Computed values

When ScHfAl4 [F-43m, No. 216] is calculated with PBEsol, the min. optical phonon freq. at Γ (imag. as negative) is 145.3 1/cm. We ran PBEsol on VW2NbC4 [Cmmm, No. 65] and found that its min. optical phonon freq. at Γ (imag. as negative) is 57.39 1/cm.